DFT results

Calculations on the point defect Pt_Au (9-fold site) in Sr₃Mg₄Au₄ [No. 71] (1/12 substitution) with BEEF-vdW yield an electronic DOS in a window of about ±0.4 eV centered on the Fermi energy of 0.479 states/eV per atom. With rVV10, we obtain for the neutral point defect V_Sr in SrCuGaN [No. 129] (32 atoms per supercell) an electronic DOS in a window of about ±0.4 eV centered on the Fermi energy of 0.253 states/eV per atom. With r2SCAN, we obtain for a neutral Mg vacancy (next to 3 In, 7 Mg and 3 Zn) in Mg3ZnIn [C2/m] (30-atom cell) an electronic DOS in a window of about ±0.4 eV centered on the Fermi energy of 0.356 states/eV per atom. Calculations on MgPd₁₄Sb [No. 123] with OFR2 yield an electronic DOS in a window of about ±0.4 eV centered on the Fermi energy of 1.158 states/eV per atom. Calculations on the neutral point defect V_La in La₂Ir₃Ga [No. 166] (24 atoms per supercell) with r²SCAN+rVV10 yield an electronic DOS in a window of about ±0.4 eV centered on the Fermi energy of 0.523 states/eV per atom. Calculations on Nb₂Mo₂CN₃ [No. 10] with SG4 yield an electronic DOS in a window of about ±0.4 eV centered on the Fermi energy of 0.288 states/eV per atom. With r²SCAN+rVV10, we obtain for the point defect Ag_Cu in tetragonal spinel copper chromite (1/4 substitution) an electronic DOS in a window of about ±0.4 eV centered on the Fermi energy of 0.439 states/eV per atom, a spin polarization P close to the Fermi level of 99.68 %, a M_tot per cell of 20 μB and a highest spin moment of any atom of 2.441 μB. Calculations on Ni2GaS3 [Cc] with HSE06 yield an electronic DOS in a window of about ±0.4 eV centered on the Fermi energy of 0.524 states/eV per atom. Calculations on YZr₂N₃ [No. 164] with r2SCAN yield an electronic DOS in a window of about ±0.4 eV centered on the Fermi energy of 0.280 states/eV per atom. With rev-vdW-DF2, we obtain for the neutral point defect Hᵢ in Ta₃Mo₅ [No. 229] (32 atoms per supercell) an electronic DOS in a window of about ±0.4 eV centered on the Fermi energy of 0.563 states/eV per atom. Calculations on CrFe₂Al [No. 216] with TPSS yield an electronic DOS in a window of about ±0.4 eV centered on the Fermi energy of 1.177 states/eV per atom, a spin polarization P close to the Fermi level of 18.39 % and a highest spin moment of any atom of 2.235 μB. With r2SCAN, we obtain for the neutral point defect V_Al (next to 8 Cu and 4 Ni) in NiCu₅Al₂ [No. 123] (32 atoms per supercell) an electronic DOS in a window of about ±0.4 eV centered on the Fermi energy of 0.371 states/eV per atom.